Relaxed structures from a DFT study of interstitial In near the interface of amorphous HfO2 on amorphous InGaZn4O7

They can include metastable forms and reference structures, such as a clean host or a free molecule. Learned potentials proposed many of the starting structures, and made any amorphous part.

A periodic cell (Ga11Hf40In11O157Zn44), relaxed in r2SCAN:
263
Lattice="11 0 0 0 11 0 0 0 26.5684" pbc="T T T"
O 4.348 8.605 0.228
O 10.955 7.095 0.514
O 2.952 6.479 0.67
In 1.403 2.493 0.836
O 9.725 9.469 0.819
O 6.733 8.94 0.94
Zn 7.316 7.085 1.041
Zn 0.183 10.74 1.029
O 6.173 5.51 1.26
Zn 5.897 1.778 1.416
O 1.3 4.463 1.478
Zn 2.818 8.319 1.5
In 7.986 10.472 1.527
O 5.148 10.972 1.529
O 1.814 9.902 1.651
O 10.839 1.526 2.02
Zn 4.427 5.982 1.95
Zn 10.184 7.907 2.133
Zn 3.306 0.038 2.153
O 7.789 1.399 2.251
O 2.592 1.831 2.468
Zn 5.504 9.129 2.517
O 5.39 3.209 2.589
O 8.89 4.072 2.636
Zn 6.913 4.344 2.646
O 8.437 7.207 2.709
Ga 9.28 2.305 2.756
O 4.247 7.75 2.91
Zn 1.475 5.145 3.226
O 3.456 5.372 3.607
O 0.123 6.502 3.621
O 7.057 9.941 3.575
Zn 0.966 1.777 3.718
In 3.71 3.171 3.724
O 10.228 9.148 3.917
O 4.017 10.541 4.002
In 9.061 5.661 4.054
Zn 8.184 8.586 4.314
Zn 5.81 0.206 4.395
O 1.692 3.476 4.449
O 9.908 1.813 4.506
O 7.1 4.833 4.592
Ga 3.627 7.001 4.607
O 2.204 8.332 4.633
Ga 0.405 7.944 4.747
Zn 10.075 10.883 4.774
O 5.024 2.002 5.015
O 1.262 0.269 5.117
Ga 2.753 10.028 5.16
Zn 6.342 3.323 5.405
O 8.277 7.152 5.577
O 5.048 7.365 5.734
O 10.041 4.907 5.805
Zn 1.035 4.62 5.932
Zn 6.51 6.109 6.033
Zn 9.532 3.026 6.068
O 2.375 6.041 6.222
O 8.946 10.389 6.271
O 6.05 10.848 6.434
O 0.13 7.88 6.563
Ga 1.148 1.301 6.68
Zn 5.389 8.982 6.73
Zn 4.67 1.297 6.767
O 7.757 2.398 6.764
O 5.259 4.45 6.78
O 3.391 9.574 6.875
Ga 7.707 0.503 7.002
O 0.386 2.932 6.952
In 9.432 6.516 7.236
O 2.841 1.182 7.413
Zn 3.649 5.23 7.476
Zn 2.025 7.616 7.47
Zn 10.296 9.459 7.455
O 0.147 0.196 7.765
O 7.517 5.566 7.88
In 6.48 3.69 8.333
O 6.34 8.391 8.387
O 5.18 2.026 8.501
Ga 2.785 10.509 8.474
O 10.559 5.481 8.684
O 9.431 8.176 8.686
Zn 0.475 3.791 8.773
O 2.448 4.158 8.849
O 3.475 6.88 8.804
O 1.674 9.038 8.812
O 7.741 0.311 8.903
Zn 3.217 2.385 9.184
Zn 4.561 8.381 9.45
Ga 0.256 0.725 9.532
In 6.635 6.471 9.542
In 7.929 9.261 9.587
Zn 5.854 0.649 9.653
O 4.298 10.305 9.664
O 2.05 0.693 9.844
O 10.504 2.364 9.82
Zn 8.577 1.78 10.014
O 5.212 4.919 9.961
O 7.339 3.264 10.231
Ga 10.107 6.083 10.336
In 3.131 5.535 10.419
O 10.309 10.422 10.412
In 0.752 8.955 10.628
O 8.312 6.399 10.865
O 5.846 7.871 10.864
O 3.811 2.276 11.034
O 0.441 7.035 11.152
Zn 5.391 3.433 11.28
O 6.192 0.739 11.533
O 10.235 4.606 11.511
In 3.655 0.177 11.612
Zn 8.273 4.55 11.586
O 8.029 9.319 11.619
Zn 10.575 2.765 11.899
O 8.947 1.475 11.978
O 2.153 4.596 12.029
O 1.881 9.982 12.09
O 3.63 6.822 12.157
Zn 9.399 10.587 12.168
Ga 5.223 7.655 12.55
Zn 2.579 2.712 12.58
Ga 7.302 1.926 12.711
Zn 8.205 7.693 12.746
Zn 0.561 5.735 12.816
Zn 2.661 8.439 12.92
O 4.577 9.395 13.021
Zn 6.415 10.348 12.964
O 0.793 2.006 13.132
O 7.575 3.695 13.081
O 4.904 3.816 13.135
Zn 3.444 5.17 13.442
O 3.526 1.039 13.515
O 9.473 6.693 13.782
O 6.24 6.788 13.814
O 1.402 7.4 13.837
O 10.172 9.979 13.799
Zn 1.018 -0.001 13.884
O 6.363 1.165 14.056
O 7.412 9.122 14.098
Zn 6.392 4.777 14.223
Zn 10.688 8.139 14.271
O 0.111 4.682 14.369
Hf 4.734 2.22 14.745
O 2.812 3.253 14.852
Zn 3.932 10.201 15.035
Hf 0.764 2.93 15.142
O 3.164 5.963 15.13
O 2.038 9.662 15.149
Hf 8.76 9.947 15.491
O 0.795 0.971 15.629
Hf 9.641 5.499 15.621
Hf 6.593 7.804 15.688
O 5.111 4.069 15.793
O 7.598 5.185 15.781
Hf 2.169 7.589 15.84
O 8.748 0.793 15.896
O 4.512 8.488 15.917
O 4.525 0.732 16.088
O 9.867 3.408 16.117
O 0.277 6.941 16.142
O 8.582 7.735 16.173
O 10.488 9.417 16.39
O 6.882 9.778 16.522
Hf 3.289 4.623 16.645
O 6.756 2.306 16.77
O 1.509 3.635 16.956
O 5.724 6.683 17.131
Hf 1.148 10.584 17.104
Hf 8.825 2.168 17.349
Hf 6.068 0.484 17.409
Hf 6.457 4.656 17.462
O 2.978 6.445 17.564
O 2.378 8.888 17.566
O 9.654 5.779 17.714
Hf 10.177 7.802 17.73
Hf 4.311 8.032 17.962
O 10.466 0.881 18.079
O 2.153 0.957 18.125
O 4.613 4.223 18.268
O 4.879 10.025 18.48
Hf 0.932 2.448 18.584
O 7.795 0.658 18.696
O 7.648 3.487 18.694
O 8.614 8.718 18.739
O 0.081 9.508 18.755
O 10.062 3.211 18.949
O 7.322 5.971 19.026
O 5.27 1.613 19.152
O 0.499 7.051 19.317
O 2.189 3.922 19.435
Hf 9.007 4.924 19.501
Hf 9.426 10.605 19.55
O 5.442 7.678 19.716
Hf 4.12 3.273 20.021
Hf 7.537 7.742 20.16
Hf 4.387 10.933 20.213
Hf 1.66 5.666 20.325
Hf 1.117 8.798 20.34
Hf 7.166 1.998 20.449
O 2.442 10.312 20.359
O 0.831 1.986 20.557
O 2.733 7.521 20.612
O 9.052 1.239 20.795
O 10.786 4.825 20.821
O 5.805 3.468 21.031
O 8.902 6.53 20.962
O 6.227 0.289 21.136
O 3.449 1.592 21.068
O 8.518 9.482 21.095
O 10.955 10.395 21.114
O 8.355 3.772 21.197
O 3.619 5.115 21.165
Hf 10.213 2.761 21.494
Hf 4.637 7.365 21.565
Hf 1.699 0.64 21.811
O 4.56 9.492 21.755
O 0.019 7.982 22.029
O 6.642 8.111 22.112
O 1.401 5.915 22.378
O 5.8 5.891 22.572
Hf 10.112 5.971 22.554
O 7.294 2.102 22.712
Hf 9.765 9.736 22.729
Hf 6.746 4.053 22.826
Hf 6.264 10.111 22.771
O 10.956 1.292 22.855
O 1.821 9.704 22.944
O 1.896 3.365 23.018
O 10.341 3.925 23.216
Hf 3.16 4.773 23.163
O 3.579 7.223 23.323
Hf 1.564 7.719 23.445
O 8.271 5.458 23.476
O 8.149 10.672 23.537
O 4.721 3.501 23.647
O 8.927 8.032 23.613
O 2.386 1.021 23.761
Hf 7.046 7.077 23.985
O 5.583 0.459 24.21
Hf 0.612 2.507 24.415
O 0.011 6.676 24.503
O 5.845 8.78 24.529
Hf 7.733 1.416 24.609
O 10.804 9.59 24.597
Hf 4.051 1.936 24.835
O 7.282 3.541 24.904
Zn 9.192 4.029 24.935
O 2.54 5.67 24.905
Hf 1.848 10.437 24.945
O 9.549 1.983 24.961
O 5.595 6.084 25.208
O 2.187 8.429 25.263
Hf 3.949 7.197 25.467
O 2.428 2.889 25.637
Hf 9.869 8.06 25.589
O 3.606 0.043 25.809
O 0.001 4.038 25.784
O 8.138 7.106 25.837
O 0.809 0.84 26.027
Zn 5.96 4.375 26.148
Hf 5.473 10.156 26.1
O 7.229 0.306 26.266
O 5.208 2.56 26.326
Hf 1.127 5.62 26.393

A periodic cell (Ga22Hf80In23O314Zn88, charge +3), relaxed in HSE06:
527
Lattice="11 11 0 -11 11 0 0 0 26.5684" pbc="T T T"
O 4.42 8.631 0.05
O -6.601 8.598 0.166
O -0.066 7.126 0.575
O 2.996 17.46 0.566
O -0.008 18.159 0.561
O 2.959 6.463 0.656
In 1.515 13.587 0.846
In 1.443 2.538 0.868
O 6.77 9.004 0.931
O -1.282 9.536 0.905
O -1.28 20.523 0.875
O -4.253 8.988 0.97
Zn -3.66 7.129 1.133
Zn 0.132 10.851 1.077
Zn -3.648 18.148 1.133
Zn 0.166 21.81 1.067
O 1.924 10.035 1.189
O -4.834 5.572 1.287
O -4.815 16.592 1.342
Zn -8.143 8.357 1.423
Zn 2.89 8.397 1.38
O -9.133 9.967 1.449
Zn 5.913 12.828 1.42
O 1.288 15.53 1.444
O 1.256 4.496 1.46
O 5.19 11.006 1.51
Zn -5.094 12.818 1.475
In -3.026 10.516 1.605
In 7.986 10.536 1.584
O -5.838 11.006 1.561
O -0.146 1.595 2.024
Zn 4.423 6.036 1.982
O -0.124 12.625 2.023
Zn 4.412 17.028 1.953
Zn 3.334 11.1 2.098
Zn -0.849 7.926 2.203
Zn -7.7 11.076 2.166
Zn -0.818 18.928 2.205
O -3.181 12.452 2.282
O 7.811 12.452 2.299
Zn 5.535 9.182 2.52
O -8.384 12.883 2.47
O 2.635 12.887 2.452
Zn -5.48 9.144 2.575
O -5.615 14.281 2.593
O 5.398 14.26 2.582
O -2.108 4.14 2.685
Zn -4.087 4.398 2.692
O -2.108 15.138 2.689
Zn -4.082 15.397 2.723
Ga -1.707 2.38 2.776
O -2.584 7.259 2.804
O 4.21 7.845 2.833
Ga -1.697 13.38 2.772
O -2.562 18.26 2.796
O -6.8 7.803 2.868
Zn 1.463 5.193 3.203
Zn 1.462 16.184 3.208
O 3.443 5.448 3.608
O -3.957 9.973 3.599
O 7.048 9.972 3.585
O 3.446 16.422 3.591
Zn 0.975 1.86 3.728
O 0.102 6.511 3.667
Zn 0.988 12.864 3.715
In -7.278 14.235 3.734
In 3.739 14.23 3.731
O 0.103 17.511 3.662
O -0.725 9.184 3.912
O -0.743 20.178 3.93
O -7.024 10.57 4.006
O 3.965 10.591 3.966
In -1.965 5.711 4.134
In -1.957 16.711 4.134
O 1.72 3.549 4.423
Zn 8.208 8.678 4.438
Zn 5.766 11.25 4.382
Zn -5.237 11.252 4.39
O 1.725 14.538 4.42
O -1.048 1.886 4.506
Zn -2.784 8.694 4.462
O -1.05 12.884 4.501
O -3.914 4.884 4.62
Ga 3.616 7.081 4.572
O 2.182 8.37 4.563
O -3.905 15.884 4.637
Ga 3.599 18.04 4.596
O 2.17 19.348 4.582
Zn 10.123 10.949 4.738
Zn -0.854 10.953 4.721
Ga 0.401 7.954 4.775
Ga 0.389 18.949 4.785
O -5.998 13.09 5.029
O 5.009 13.085 5.031
O -9.734 11.313 5.089
O 1.279 11.319 5.08
Ga -8.284 10.027 5.156
Ga 2.739 10.046 5.158
Zn -4.643 14.373 5.5
Zn 6.364 14.372 5.491
O -2.728 7.194 5.68
O -5.958 7.392 5.675
O 5.051 7.407 5.664
O -2.726 18.192 5.68
Zn 1.031 4.69 5.904
O -0.966 4.961 5.867
Zn 1.039 15.671 5.909
O -0.957 15.957 5.861
Zn -1.448 3.064 6.106
Zn -4.487 6.152 6.074
O -2.105 10.41 6.094
O 8.891 10.418 6.13
Zn -1.443 14.063 6.098
Zn -4.486 17.155 6.078
O 2.374 17.074 6.244
O 2.363 6.09 6.262
O -5.001 10.864 6.378
O 6 10.863 6.374
Ga 1.173 1.348 6.647
O 0.079 7.931 6.57
Ga 1.19 12.341 6.649
O 0.07 18.914 6.585
Zn -5.65 8.991 6.716
Zn 5.369 8.993 6.729
O -3.241 13.422 6.732
Zn -6.347 12.316 6.757
Zn 4.667 12.324 6.768
O 7.76 13.419 6.75
O 0.453 2.99 6.915
O -7.719 9.505 6.864
O 3.295 9.51 6.868
Ga -3.317 11.512 6.917
O 0.455 13.978 6.92
O -5.638 15.519 6.902
O 5.366 15.515 6.892
Ga 7.671 11.508 6.956
In -1.54 6.56 7.325
Zn -0.82 9.561 7.347
In -1.541 17.549 7.325
O -8.161 12.133 7.401
O 2.853 12.124 7.405
Zn -0.831 20.546 7.369
Zn 3.693 5.29 7.459
Zn 1.977 7.639 7.54
Zn 3.702 16.286 7.465
Zn 1.967 18.629 7.55
O 0.123 0.269 7.711
O 0.147 11.259 7.712
O -3.355 5.504 8
O -3.356 16.493 7.995
O -4.665 8.334 8.312
O 6.353 8.329 8.329
Ga -8.377 10.446 8.427
In -4.425 14.643 8.431
In 6.587 14.647 8.423
Ga 2.66 10.442 8.466
O -5.772 13.016 8.5
O 5.236 13.026 8.507
Zn 0.642 3.897 8.702
O -0.305 5.593 8.747
O -1.602 8.374 8.725
O -3.28 11.255 8.72
Zn 0.618 14.858 8.724
O -0.341 16.544 8.739
O 3.501 6.874 8.832
O 7.669 11.251 8.768
O 3.472 17.862 8.806
O -1.62 19.38 8.763
O 1.45 20.065 8.841
O 2.608 4.142 8.87
O 1.489 9.045 8.854
O 2.59 15.118 8.893
Zn 3.314 13.33 9.216
Zn -7.687 13.351 9.195
Ga 0.208 0.91 9.439
Zn -6.393 8.326 9.396
Zn 4.639 8.336 9.399
Ga 0.268 11.895 9.446
O -6.833 10.231 9.549
Zn -5.259 11.49 9.541
In -4.278 6.442 9.587
O 4.198 10.222 9.59
Zn 5.728 11.517 9.595
In -4.251 17.435 9.589
In -3.299 9.321 9.741
O -0.323 2.595 9.773
In 7.697 9.333 9.807
O 2.064 11.743 9.836
O -8.986 11.756 9.814
O -0.328 13.552 9.816
O 5.338 15.885 10.029
O -5.643 15.888 10.07
In -0.059 8.897 10.264
In -0.08 19.934 10.294
In 3.309 5.497 10.418
O -0.842 10.832 10.383
O 10.086 10.876 10.41
Zn -2.77 12.329 10.415
O -3.67 14.092 10.42
O 7.356 14.119 10.427
In 3.28 16.478 10.418
Ga -0.75 5.909 10.471
Zn 8.183 12.324 10.49
Ga -0.756 16.888 10.467
O -4.964 7.985 10.792
O 6.066 7.962 10.81
O -2.596 6.123 10.876
O -2.596 17.091 10.899
O -4.123 10.937 11.02
O 6.847 10.95 11.111
O 4.079 13.047 11.052
O -7.007 13.128 11.058
O 0.453 18.105 11.08
O 0.458 7.117 11.16
O -2.087 8.857 11.435
In -7.734 10.914 11.421
Zn -5.484 14.32 11.378
Zn 5.548 14.34 11.353
In 3.39 10.92 11.538
O -2.093 19.86 11.514
Zn -2.601 15.232 11.63
Zn -0.393 2.625 11.705
Zn -2.656 4.302 11.673
O -0.647 4.56 11.737
O -0.611 15.51 11.713
Zn -0.276 13.571 11.779
O -9.478 9.752 11.898
O 3.636 17.942 11.922
O 2.238 4.612 12.001
O 1.66 9.772 11.956
O 3.702 6.859 12.071
O 2.305 15.561 12.077
Zn 2.062 7.923 12.217
Zn -1.565 10.579 12.202
Zn 1.972 18.899 12.163
Zn 2.497 2.642 12.275
Zn 9.431 10.593 12.287
O -1.976 12.54 12.298
O 9.011 12.56 12.346
Zn 2.726 13.609 12.362
Zn -2.704 7.404 12.504
Ga -5.884 7.88 12.453
Ga 5.188 7.879 12.473
O -6.311 9.695 12.54
O 4.73 9.636 12.63
Zn -2.693 18.359 12.558
O 0.802 1.816 12.94
Zn -4.641 10.726 12.855
O 1.018 12.786 12.941
Zn 0.614 5.396 13.028
Zn 6.375 10.751 12.983
Zn 0.557 16.355 13.063
O 5.158 14.957 13.18
O -4.49 6.964 13.295
O -7.647 11.818 13.314
O -5.941 14.961 13.267
O 6.511 7.002 13.419
O 3.793 11.827 13.474
O -2.837 4.143 13.615
Zn 3.365 5.037 13.62
Zn -9.91 10.825 13.637
O -4.627 12.569 13.626
O -2.9 15.033 13.559
Zn 3.466 15.96 13.648
Zn 1.109 10.814 13.661
O 1.419 7.064 13.842
O -0.74 9.93 13.824
Ga -2.896 13.197 13.818
O 1.358 18.022 13.781
O 6.626 12.577 13.879
Ga 8.323 13.305 13.937
Zn -4.559 16.078 13.933
O -1.519 17.594 13.937
Zn -4.562 5.057 14.042
O -0.835 20.915 13.951
O -1.664 6.875 14.09
O -3.709 9.56 14.157
O 2.687 3.152 14.26
O 7.146 9.531 14.332
Zn -0.185 8.097 14.357
Zn -7.043 10.038 14.41
Hf -6.491 13.11 14.412
O 2.972 14.08 14.363
Zn -0.27 19.027 14.358
O -0.101 4.417 14.636
O -6.499 8.031 14.619
Zn 4.072 10.166 14.632
O -0.127 15.17 14.606
Hf 4.844 13.165 14.691
O -8.898 9.537 14.838
Hf 0.824 2.596 14.924
O 4.478 8.155 14.898
O 2.163 9.635 14.955
Hf 1.147 13.654 14.969
O -1.406 1.879 15.233
O -1.894 12.472 15.188
Hf -4.441 7.896 15.263
Hf -2.156 10.389 15.282
Hf -1.801 16.117 15.32
Hf -1.774 5.297 15.366
O 3.037 16.613 15.424
Hf 2.575 18.558 15.41
O 3.184 5.657 15.483
Hf 2.576 7.622 15.544
Hf 6.481 7.804 15.54
Hf 8.737 10.143 15.452
O -9.956 11.733 15.548
O 0.941 11.808 15.536
O -6.344 11.397 15.573
O -3.818 16.813 15.612
O -3.844 5.979 15.664
O 4.811 11.645 16.05
O 5.123 14.664 16.062
O 0.657 18.876 16.192
O -2.533 19.264 16.164
O -2.839 3.821 16.305
O 0.622 7.837 16.255
O -6.515 13.97 16.294
O -2.971 14.685 16.308
O -2.792 8.646 16.37
O -0.702 9.911 16.539
O 7.662 11.53 16.471
O -3.519 11.293 16.616
O 1.619 3.254 16.743
O -0.74 20.898 16.723
Hf -9.702 10.129 16.772
O 1.805 14.278 16.769
Hf 1.33 10.29 16.858
O -5.275 8.597 16.954
O 5.941 9.135 17.028
Hf 3.245 4.481 17.138
O 5.501 6.628 17.107
O -1.275 16.927 17.077
O -1.288 6.093 17.176
O -5.95 6.171 17.196
O -8.053 8.703 17.153
Hf 3.45 15.554 17.174
O 2.876 8.777 17.279
Hf 8.788 13.114 17.262
In -6.786 12.029 17.41
Hf -2.408 13.028 17.384
Hf -4.43 4.697 17.456
Hf -0.879 8.059 17.541
Hf -4.306 15.871 17.565
Hf -0.838 18.882 17.554
Hf 5.922 11.093 17.664
Hf -4.049 9.905 17.884
O -8.811 11.688 17.92
O 1.965 11.714 18.028
O -0.832 14.432 18.022
O -0.7 0.992 18.242
O -0.744 3.504 18.154
O 2.915 6.211 18.247
Hf -6.67 7.684 18.228
Hf 4.526 7.991 18.207
O -0.801 12.001 18.214
O 2.803 17.167 18.275
O 7.323 13.88 18.407
O -6.096 15.368 18.443
Hf 0.914 2.284 18.467
Hf 0.925 13.319 18.479
O -3.659 14.053 18.591
O 4.921 15.121 18.567
O -5.946 10.211 18.702
O 0.517 20.272 18.66
O -3.364 5.817 18.816
O 0.201 9.473 18.752
O -2.506 8.878 18.857
O -3.243 16.921 18.867
O 4.803 9.905 18.961
O 7.606 11.339 18.96
O -2.168 19.667 18.954
O 2.37 3.793 19.11
O -3.263 11.49 19.086
O 2.434 14.738 19.12
Hf -1.497 5.114 19.232
O 5.138 12.459 19.242
O -6.064 12.726 19.18
Hf -1.326 16.056 19.197
O 0.15 17.673 19.183
O 0.281 6.96 19.293
Hf 9.408 10.613 19.56
Hf -1.415 10.754 19.723
O -5.272 7.691 19.8
O 5.663 7.45 19.86
Hf 1.852 5.728 19.995
Hf 1.841 16.609 20.028
Hf 4.191 14.157 20.143
Hf -6.742 14.386 20.14
Hf -3.273 18.661 20.31
Hf 1.113 8.792 20.414
Hf -6.526 11.084 20.448
Hf 7.256 13.02 20.378
O 0.231 15.41 20.396
O 2.905 18.605 20.438
Hf 1.239 19.901 20.427
O 0.756 2.023 20.479
O -2.321 3.696 20.478
Hf -3.263 7.782 20.464
O -8.489 10.437 20.497
O 0.811 12.843 20.464
Hf -3.597 13.14 20.54
O 2.778 7.563 20.587
O 2.472 10.279 20.599
Hf 4.421 10.953 20.579
O -2.172 14.719 20.593
O 0.012 4.709 20.679
O 9.08 12.185 20.805
O -1.929 6.458 20.948
O -1.801 12.261 20.982
O -1.914 17.422 20.998
O -0.033 21.412 21.015
O 5.911 14.43 21.123
O -5.035 14.562 21.132
O 3.511 5.052 21.191
O -2.356 9.477 21.233
O 0.036 10.385 21.199
O -7.526 12.733 21.245
O 3.483 15.913 21.198
O 8.443 9.544 21.297
O 3.443 12.602 21.323
O 6.256 11.485 21.395
O -4.771 11.552 21.364
Hf -0.854 2.782 21.524
Hf -6.252 7.496 21.647
Hf -0.605 13.872 21.575
Hf 4.705 7.414 21.687
O -6.31 9.558 21.84
O 4.778 9.451 21.925
Hf -9.292 11.808 21.875
Hf 1.68 11.661 21.955
O 0.038 8.05 22.11
O 0.051 19.076 22.061
O 6.777 7.988 22.167
O -4.258 8.196 22.216
O 1.343 16.98 22.251
O 1.395 5.972 22.35
Hf -0.734 5.932 22.52
O -5.118 5.989 22.452
O 5.697 5.933 22.663
Hf 6.678 10.041 22.697
O 7.768 13.52 22.665
Hf -0.98 17.188 22.747
O -3.395 13.475 22.756
O 1.553 14.19 22.829
Hf -1.016 20.898 22.799
O -0.101 1.174 22.913
O 1.707 3.214 22.912
Hf -1.114 9.928 22.908
Hf -4.614 10.21 22.886
O -9.283 9.763 22.961
O -0.108 12.18 22.982
Hf 6.52 15.126 22.966
Hf 2.884 4.685 23.13
O 1.814 9.755 23.15
Hf -4.513 15.124 23.085
O -0.753 15.171 23.134
Hf 2.793 15.631 23.096
O -0.695 3.97 23.166
O 3.615 18.358 23.288
O 3.583 7.338 23.4
O -2.703 5.536 23.473
Hf 1.567 7.753 23.524
O -2.789 10.889 23.542
O -2.834 16.499 23.541
Hf 1.597 18.72 23.465
O 8.355 10.828 23.601
O 4.563 14.575 23.593
O -6.425 14.529 23.68
O -1.986 19.056 23.673
O -2.113 8.302 23.808
O -8.597 12.022 23.826
O 2.341 12.049 23.921
Hf -3.84 7.148 24.098
Hf 7.079 7.132 24.142
O 5.763 11.65 24.206
O -5.326 11.606 24.254
Hf 0.518 2.477 24.508
O -0.045 6.74 24.502
O 6.186 8.968 24.499
Hf 0.569 13.413 24.549
O -5.056 8.892 24.554
Hf 7.758 12.517 24.607
O 0.047 17.775 24.575
Hf -3.251 12.535 24.686
O -0.17 20.669 24.707
O 2.441 5.675 24.848
O -0.18 9.715 24.779
Hf 4.102 12.936 24.838
O 2.455 16.783 24.752
Zn -1.872 4.16 24.879
Hf -6.972 12.946 24.931
O 7.18 14.585 24.945
Zn -1.827 15.114 24.897
Hf -9.134 10.458 25.011
O -1.449 2.122 25.063
O -5.365 6.103 25.138
O -1.44 13.096 25.072
O -3.786 14.581 25.058
Hf 1.915 10.423 25.178
O 5.62 6.117 25.265
O 2.232 19.46 25.252
Hf -7.024 7.2 25.418
O 2.108 8.36 25.38
Hf 3.901 7.124 25.489
O 2.423 14.03 25.545
O 2.369 2.951 25.611
O -0.029 4.136 25.714
Hf -1.125 8.143 25.678
O 0.013 15.128 25.702
Hf -1.108 19.153 25.697
O -7.342 11.072 25.824
O 3.745 11.093 25.778
O -2.826 7.104 25.925
O -2.802 18.129 25.923
O 0.813 0.904 26.044
Hf 5.608 10.221 26.067
O 0.847 11.957 26.098
Hf -5.473 10.191 26.167
Zn 5.926 15.432 26.245
O -3.723 11.368 26.309
O 7.313 11.419 26.305
Zn -5.052 15.419 26.337
Hf 1.073 5.665 26.401
O -5.875 13.628 26.415
O 5.111 13.646 26.373
Hf 1.126 16.683 26.36
